First-principles data

1. monoclinic ZnFeSiO₄·H₂O in Cc, No. 9: r²SCAN+U volume 9.7 Å³/atom
2. hexagonal Al₅Ba₅In in P-6m2, No. 187: r2SCAN meta-GGA volume 33.1 Å³/atom
3. W2P3 in C2/m: r2SCAN meta-GGA volume 15.6 Å³/atom
4. orthorhombic Hf₃NPd in Cmcm, No. 63: r2SCAN meta-GGA volume 16.4 Å³/atom